Simulation summary

Crystal  Symmetry  Case  Functional  Remark  Result
two-atom system of uncharged V and Ga in free space  -  lowest-lying state found, central collision (b = 0), energy in the centre-of-mass frame  scalar-relativistic ωB97M-V  not checked against measurements  internuclear separation at closest approach for E = 1000 eV 0.528 Å; internuclear separation at closest approach for E = 3000 eV 0.3696 Å
HfCp2Cl2 adsorbed on amorphous Si3N4 with 4.3 NH2 and 4.3 NH per nm²  -  molecular adsorbate, areal density 0.86 nm⁻²  r²SCAN+rVV10  not checked against measurements; one small patch, and a learned potential made the glass; the surface is metastable, as it has a lower form  binding energy to the surface (negative if bound) -0.95 eV
a-InGaZnO4 cooled at a rate of 270 × 10¹² K/s  -  O atom (bonded to 2 In, 1 Ga and 1 Zn; 3.30 Å from the defect) at interstitial H (charge -1; as H on metal; nearest metals In at 1.8 Å, Zn at 2.0 Å, Zn at 2.5 Å, Ga at 3.2 Å and Zn at 3.2 Å)  HSE06 on r²SCAN geometries  such values missed their lab check; a learned potential made the glass; usually not the lowest form at this charge; includes a lasting rearrangement of the glass; the sign means little, as η is near 1  electric quadrupole coupling constant C_Q of the O-17 nucleus 1.72 MHz
TiN(100) (bare) vs. a-Si3N4 (NH2: 4.3 nm⁻², NH: 4.3 nm⁻²)  -  initial uptake of (1-ethyl-1,4-cyclohexadiene)(ethylbenzene)ruthenium after the inhibitor bis(dimethylamino)dimethylsilane (100 Pa; a full layer wherever it stays), precursor pressure at the surface 10 Pa  transition-state theory on optB88-vdW//r²SCAN+rVV10 (no better than guessing on published processes)  r2SCAN+rVV10 missed its lab check on sticking probabilities; first steps on ideal surfaces, not a film's selectivity; one patch of a glass that a learned potential made; the limits are for a further step that takes 1 s or no time; the slab has a lower form; this approach missed its lab check on selectivity; uptake on Si3N4 is rough; uptake on TiN(100) is rough  lower limit of log10 of the uptake rate on TiN(100) over that on Si3N4 at 150 °C -14.2; lower limit of log10 of the uptake rate on TiN(100) over that on Si3N4 at 250 °C -11.2; lower limit of log10 of the uptake rate on TiN(100) over that on Si3N4 at 350 °C 4.4; upper bound on log10(r_TiN(100)/r_Si3N4) at 150 °C -7.6; upper bound on log10(r_TiN(100)/r_Si3N4) at 250 °C -7.4; upper bound on log10(r_TiN(100)/r_Si3N4) at 350 °C 6.5
4H-Ag  -  (10-10) single crystal, transport along [-12-10], fully diffuse surface scattering (p = 0)  r²SCAN + a Boltzmann size-effect model  not checked against measurements  square-wire resistivity at 295 K and 5 nm linewidth 13.4 μΩ·cm; square-wire resistivity at 295 K and 10 nm linewidth 8.03 μΩ·cm; square-wire resistivity at 295 K and 20 nm linewidth 5.19 μΩ·cm
CCHCHC(a) → CCHCC(a) + H(a) on the Co(0001) facet  -  -  r²SCAN+rVV10//rev-vdW-DF2  not checked against measurements; its magnetic state may differ from rev-vdW-DF2's  surface reaction energy ΔE, each adsorbate in its own cell 0.00 eV
the gas-phase dissociative electron attachment e⁻ + Fe(O2CH) → Fe + O2CH⁻  -  -  PBE0-D3(BJ)//ωB97X-D3(BJ)  not checked against measurements; a ground state's spin is unsure  thermodynamic threshold energy at 0 K 0.42 eV
hydroxylated monoclinic HfO2(-111) surface (2.3 terminal OH/nm², 2.3 bridging OH/nm²)  -  C atom (bonded to 3 H and C) of intact adsorbed MeCHO, coverage 0.76 × 10¹⁴ cm⁻²  PBEsol ΔSCF on r²SCAN+rVV10 geometries  not checked against measurements; a bond of the surface opens  core-level C 1s binding-energy shift (relative to C bonded to 3 H and C in gaseous MeCHO) -1.90 eV
GaN (0001) surface, 2×2, Ga adatoms, otherwise adsorbate-free  -  neutral Ca atom on Ga's site, 1.05 nm² supercell  r²SCAN+rVV10  includes a rearrangement of the surface; the polar slab has an unscreened field  mean length of the Ca atom's bonds to the host (in the top atomic layer (a site that bears an adatom)) 2.57 Å; mean length of the Ca atom's bonds to the host (in the top atomic layer (a threefold site)) 2.33 Å; mean Ca–host bond length d_avg at a site in the third atomic layer 2.26 Å; mean length of the Ca atom's bonds to the host (in the fifth atomic layer) 2.25 Å
gaseous chloromethane (CH3Cl)  -  C atom (bonded to 3 H and Cl), molecule in isolation  HSE06 ΔSCF on r²SCAN+rVV10 geometries  -  C 1s binding energy (referenced to the vacuum level, calibrated to one measured line) 292.55 eV; carbon 1s core-electron binding energy shift (ΔCEBE) from C bonded to 4 H in gaseous CH4 1.71 eV
ScAl7N8 (scandium aluminum nitride)  Cm, No. 8  Co dopant on an Al site, chemically ordered alloy, 2a site, 4 N neighbors, mean bond length 1.91 Å  HSE06  -  nearest-neighbor Co-N distance (charge state +1) 1.86 Å; Co displacement from the ideal lattice site, charge state +1 0.02 Å; nearest-neighbor Co-N distance (charge state 0) 1.91 Å; Co displacement from the ideal lattice site, charge state 0 0.01 Å; nearest-neighbor Co-N distance (charge state -1) 2.01 Å; Co displacement from the ideal lattice site, charge state -1 0.05 Å
amorphous In-Ga oxide (In:Ga = 2:1)  -  O atom (bonded to 3 In; 2.68 Å from the defect) at an O vacancy holding one H (charge +1; as H on metal; the missing O was bonded to 3 In and 1 Ga; nearest metals In at 2.1 Å, Ga at 2.1 Å, In at 2.4 Å, In at 2.6 Å and In at 3.3 Å)  LAK on r²SCAN geometries  such values missed their lab check; a learned potential made the glass  electric quadrupole coupling constant C_Q of the O-17 nucleus 4.14 MHz